Calculated properties

weberite-type cadmium pyroantimonate
functional: r2SCAN meta-GGA
C44: 91.0 GPa
C55: 83.7 GPa
C66: 90.0 GPa